{"compound": "a shorted capacitor of polar (Pca21) HfO2 (001) between W(110) electrodes", "system": "8 cation planes thick, bcc W strained to fit the film, abrupt single-domain model, polarization counted from cubic fluorite, with 1 O removed for each outermost cation at its top interface, polarized toward the top interface, planes counted from the interface that the polarization points away from", "method": "r2SCAN+rVV10", "remark": "not checked against measurements", "out-of-plane polar displacement of cations relative to anions in cation layer 2 [Å]": 0.23, "out-of-plane polar displacement of cations relative to anions in cation layer 3 [Å]": 0.25, "out-of-plane polar displacement of cations relative to anions in cation layer 4 [Å]": 0.25, "out-of-plane polar displacement of cations relative to anions in cation layer 5 [Å]": 0.25, "out-of-plane polar displacement of cations relative to anions in cation layer 6 [Å]": 0.24, "out-of-plane polar displacement of cations relative to anions in cation layer 7 [Å]": 0.23}
{"compound": "MFM capacitor at V = 0 (film: Pca21 Hf0.5Zr0.5O2 (001), both electrodes: TiN (111) with Ti termination)", "system": "8 cation planes thick, ordered alloy, rock-salt TiN strained to fit the film, single domain, polarization counted from cubic fluorite, with Sn in place of all the outermost cations at its top interface, polarized away from the top interface, planes counted from the interface that the polarization points away from", "method": "r2SCAN+rVV10", "remark": "not checked against measurements; an interface reacted; the film became distorted at an interface", "out-of-plane polar displacement of cations relative to anions in cation layer 2 [Å]": 0.07, "out-of-plane polar displacement of cations relative to anions in cation layer 3 [Å]": 0.16, "out-of-plane polar displacement of cations relative to anions in cation layer 4 [Å]": 0.16, "out-of-plane polar displacement of cations relative to anions in cation layer 5 [Å]": 0.16, "out-of-plane polar displacement of cations relative to anions in cation layer 6 [Å]": 0.17, "out-of-plane polar displacement of cations relative to anions in cation layer 7 [Å]": 0.10}
{"compound": "(111)-oriented polar orthorhombic Hf0.5Zr0.5O2 (space group Pca2_1) between short-circuited (0001)-oriented ruthenium electrodes", "system": "6 cation planes thick, ordered alloy, hcp Ru strained to fit the film, abrupt single-domain model, polarization counted from cubic fluorite, with Sc in place of all the outermost cations and 1/2 O removed for each outermost cation at its top interface, polarized away from the top interface, planes counted from the interface that the polarization points away from", "method": "r2SCAN+rVV10", "remark": "not checked against measurements", "out-of-plane polar displacement of cations relative to anions in cation layer 2 [Å]": 0.15, "out-of-plane polar displacement of cations relative to anions in cation layer 3 [Å]": 0.16, "out-of-plane polar displacement of cations relative to anions in cation layer 4 [Å]": 0.17, "out-of-plane polar displacement of cations relative to anions in cation layer 5 [Å]": 0.16, "out-of-plane polar displacement of cations relative to anions in cation layer 6 [Å]": 0.21}
{"compound": "Pca2_1 Hf0.5Zr0.5O2(111) ferroelectric capacitor with Pt(111) electrodes under short-circuit boundary conditions", "system": "6 cation planes thick, ordered alloy, fcc Pt strained to fit the film, abrupt single-domain model, polarization counted from cubic fluorite, with 1/2 O removed for each outermost cation at its top interface, polarized away from the top interface, planes counted from the interface that the polarization points away from", "method": "r2SCAN+rVV10", "remark": "not checked against measurements", "out-of-plane polar displacement of cations relative to anions in cation layer 2 [Å]": 0.17, "out-of-plane polar displacement of cations relative to anions in cation layer 3 [Å]": 0.17, "out-of-plane polar displacement of cations relative to anions in cation layer 4 [Å]": 0.18, "out-of-plane polar displacement of cations relative to anions in cation layer 5 [Å]": 0.17, "out-of-plane polar displacement of cations relative to anions in cation layer 6 [Å]": 0.24}
{"compound": "MFM capacitor at V = 0 (film: Pca21 Hf0.5Zr0.5O2 (001), both electrodes: RuO2 (100) with O termination)", "system": "10 cation planes thick, ordered alloy, rutile RuO2 strained to fit the film, abrupt single-domain model, polarization counted from cubic fluorite, planes counted from the interface that the polarization points away from", "method": "r2SCAN+rVV10", "remark": "not checked against measurements", "out-of-plane polar displacement of cations relative to anions in cation layer 2 [Å]": 0.19, "out-of-plane polar displacement of cations relative to anions in cation layer 3 [Å]": 0.22, "out-of-plane polar displacement of cations relative to anions in cation layer 4 [Å]": 0.23, "out-of-plane polar displacement of cations relative to anions in cation layer 5 [Å]": 0.23, "out-of-plane polar displacement of cations relative to anions in cation layer 6 [Å]": 0.23, "out-of-plane polar displacement of cations relative to anions in cation layer 7 [Å]": 0.23}
{"compound": "(001)-oriented polar orthorhombic Hf0.5Zr0.5O2 (space group Pca2_1) between short-circuited (110)-oriented tungsten electrodes", "system": "8 cation planes thick, ordered alloy, bcc W strained to fit the film, single domain, polarization counted from cubic fluorite, with Ge in place of all the outermost cations at its top interface, polarized toward the top interface, planes counted from the interface that the polarization points away from", "method": "r2SCAN+rVV10", "remark": "not checked against measurements; an interface reacted", "out-of-plane polar displacement of cations relative to anions in cation layer 2 [Å]": 0.27, "out-of-plane polar displacement of cations relative to anions in cation layer 3 [Å]": 0.28, "out-of-plane polar displacement of cations relative to anions in cation layer 4 [Å]": 0.28, "out-of-plane polar displacement of cations relative to anions in cation layer 5 [Å]": 0.28, "out-of-plane polar displacement of cations relative to anions in cation layer 6 [Å]": 0.29, "out-of-plane polar displacement of cations relative to anions in cation layer 7 [Å]": 0.30}
{"compound": "(001)-oriented polar orthorhombic Hf0.5Zr0.5O2 (space group Pca2_1) between short-circuited (0001)-oriented hafnium electrodes", "system": "8 cation planes thick, ordered alloy, hcp Hf strained to fit the film, abrupt single-domain model, polarization counted from cubic fluorite, polarized from bottom to top, with one O moved from the film's outermost layer into the electrode at the top interface, one per 79 Å², neutral cell, planes counted from the interface that the polarization points away from", "method": "r2SCAN+rVV10", "remark": "not checked against measurements; the electrode is strained by up to 5.1%", "out-of-plane polar displacement of cations relative to anions in cation layer 2 [Å]": 0.29, "out-of-plane polar displacement of cations relative to anions in cation layer 3 [Å]": 0.30, "out-of-plane polar displacement of cations relative to anions in cation layer 4 [Å]": 0.30, "out-of-plane polar displacement of cations relative to anions in cation layer 5 [Å]": 0.31, "out-of-plane polar displacement of cations relative to anions in cation layer 6 [Å]": 0.31, "out-of-plane polar displacement of cations relative to anions in cation layer 7 [Å]": 0.31}
{"compound": "MFM capacitor at V = 0 (film: Pca21 Hf0.5Zr0.5O2 (001), both electrodes: ZrB2 (0001) with Zr termination)", "system": "8 cation planes thick, ordered alloy, AlB2-type ZrB2 strained to fit the film, abrupt single-domain model, polarization counted from cubic fluorite, polarized from bottom to top, with one O moved from the film's outermost layer into the electrode at the top interface, one per 79 Å², neutral cell, planes counted from the interface that the polarization points away from", "method": "r2SCAN+rVV10", "remark": "not checked against measurements; the moved atom left the layer that it was put in; the film became distorted at an interface", "out-of-plane polar displacement of cations relative to anions in cation layer 2 [Å]": 0.25, "out-of-plane polar displacement of cations relative to anions in cation layer 3 [Å]": 0.27, "out-of-plane polar displacement of cations relative to anions in cation layer 4 [Å]": 0.27, "out-of-plane polar displacement of cations relative to anions in cation layer 5 [Å]": 0.27, "out-of-plane polar displacement of cations relative to anions in cation layer 6 [Å]": 0.27, "out-of-plane polar displacement of cations relative to anions in cation layer 7 [Å]": 0.21}